First-principles data

[rev-vdW-DF2] PtYSi (Pnma), neutral Y self-interstitial, 24-atom host supercell, chemical potentials taken from the elemental phases (remark: doubtful: it includes the strain energy of another functional's geometry): formation energy = 4.65 eV
[r²SCAN] Sr3CaS4 (P4/mmm), (110) surface, 11.8 Å film: CBM depth below vacuum = 1.84 eV
[HSE06] HfNbTi3C5 (I4mm): calculated energy band gap = 0.00 eV
[r²SCAN] Ga2TiHf (P4/mmm), Sc replacing Hf, 1-in-8 replacement: a = 4.091 Å, cell parameter along the c axis = 4.017 Å, average bond length at the dopant site (12 nearest neighbors) = 2.880 Å, relative variation of the volume per atom = 0.066 %
[r2SCAN+SOC] Mo14WTa (P4/mmm), neutral Ta on the Mo site (site 2 of 5), 32-atom supercell: electronic DOS in a window of about ±0.4 eV centered on the Fermi energy = 0.503 states/eV per atom
[r2SCAN+SOC] CaPtPdGa2 (P4/nmm), (100) surface, 8.2 Å film: surface energy = 1.13 J m-2
[DD-RSH-CAM] strontium aluminum niobate (Fm-3m), As replacing O, 1-in-24 replacement (remark: doubtful: the run may have ended in a false, metastable or unconverged electronic or spin state): calculated largest gap near EF = 2.553 eV, calculated HOMO-LUMO gap = 0.000 eV, maximum site-projected spin moment = 0.376 μ_B
[GGA-PBEsol] Pb5Se4Te (Immm): Hill shear modulus = 28.99 GPa, aggregate Young's modulus Y (VRH) = 73.28 GPa, polycrystalline Poisson's ratio ν (Hill average) = 0.264, longitudinal wave velocity of the polycrystalline aggregate = 3.285 km/s, transverse wave speed cT in a polycrystalline solid = 1.861 km/s, Debye temperature (elastic) = 199.7 K
[PET-MAD-S 1.6 (machine-learned potential)] In3Pd2Sr2 (C2/m): ΔHf = -0.69 eV per atom
[r²SCAN] Bi2Pt7CaP2 (I4/mmm), neutral Ca on the Bi site, 24-atom supercell: mean radial shift ⟨Δr⟩ of the defect's first neighbours (negative if inward) = 0.004 Å, max. displacement of host atoms = 0.058 Å
[GGA-PBEsol] CaTl3 (Pm-3m), (111) surface, 22.0 Å film: electronic DOS in a window of about ±0.2 eV centered on the Fermi energy = 0.581 states/eV per atom
[optB88-vdW] Al8Ag3Y3 (C2/m), Si replacing Al (5-fold site), 1-in-16 replacement (remark: doubtful: it includes the strain energy of another functional's geometry): ΔE_sub = 0.38 eV
[r2SCAN+D3(BJ)] As2OS2 (P1), sheet, 2-layer: calculated energy band gap = 1.87 eV
[HSE06] Nb2ZrHfSe6Te2 (Pm) (remark: doubtful: it includes the strain energy of another functional's geometry): formation energy referenced to the Pm phases of HfNbSe3Te and ZrNbSe3Te = 2.502 meV/atom
[GGA-PBEsol] Zn4Th (I4/mmm), Mg replacing Zn (4-fold site), 1-in-20 replacement: electronic DOS in a window of about ±0.4 eV centered on the Fermi energy = 0.580 states/eV per atom
[HSE06] CuCaF5 (C2/c), Na replacing Ca, 1-in-4 replacement (remark: not the ground state): calculated largest gap near EF = 1.615 eV, calculated HOMO-LUMO gap = 1.615 eV, total spin moment ms of the cell = 5 μ_B, maximum site-projected spin moment = 1.324 μ_B
[HISS] RhV3Nb2 (P6_3/mmc): electronic DOS in a window of about ±0.4 eV centered on the Fermi energy = 0.656 states/eV per atom
[BEEF-vdW] Cu2BSe3 (Cmc21), (100) surface, 16.4 Å film: calculated energy band gap = 0.00 eV
[GGA-PBEsol] RbICl (P-1), (100) slab, 4.6 Å slab: surface energy = 0.15 J m-2
[r²SCAN] Zr5Sb3S (P-31m), neutral S-site vacancy, 54-atom supercell: electronic DOS in a window of about ±0.4 eV centered on the Fermi energy = 0.521 states/eV per atom
[r²SCAN] BiZrHfSb (P-3m1), Sn replacing Sb (next to 6 Zr), 1-in-8 replacement: ΔE_sub = 0.57 eV
[rVV10] HfSnPt2Se8 (P-1), Ga substituting for Sn, 1 in 4: electronic DOS in a window of about ±0.4 eV centered on the Fermi energy = 0.266 states/eV per atom
[r²SCAN] Cu13Pd2 (P-1), Pt replacing Pd, 1-in-4 replacement: ΔE_sub = -0.22 eV
[r2SCAN+SOC] Sc8Si3Te4Se (R-3m), W replacing Sc (next to 3 Si and 3 Te), 1-in-16 replacement (remark: doubtful: it includes the strain energy of another functional's geometry): ΔE_sub = 3.77 eV
[r²SCAN] SnZrHf (P4/nmm), (100) slab, 10.2 Å slab: electronic DOS in a window of about ±0.2 eV centered on the Fermi energy = 1.088 states/eV per atom
[LAK] CdHg3SSe3 (Amm2) (remark: doubtful: it includes the strain energy of another functional's geometry): formation energy referenced to the Amm2 phases of Cd4SSe3 and Hg4SSe3 = -1.869 meV/atom
[r2SCAN+D3(BJ)] VPO5 (P4/nmm), sheet, 1 layer: ionisation energy = 8.05 eV
[r²SCAN] Ti3Ge (Pm-3n), Zn replacing Ge, 1-in-8 replacement: ΔE_sub = 1.25 eV
[HSE06] rubidium hexafluorobismuthate (R-3), (11-20) slab, 7.8 Å slab: ionisation energy = 11.46 eV
[MACE-MPA-0 (machine-learned potential)] ZnCdS2 (Pmc2_1), (110) slab, 3.4 Å slab: surface energy = 0.24 J m-2
[GGA-PBEsol] GaRhY (Pnma), (010) slab, 6.4 Å slab: electronic DOS in a window of about ±0.2 eV centered on the Fermi energy = 0.593 states/eV per atom
[WC] Ga2TeS, Zn substituting for Ga (next to 1 Ga and 3 Te) in a sheet, 1 in 18 (remark: doubtful: it includes the strain energy of another functional's geometry): ΔE_sub = 0.67 eV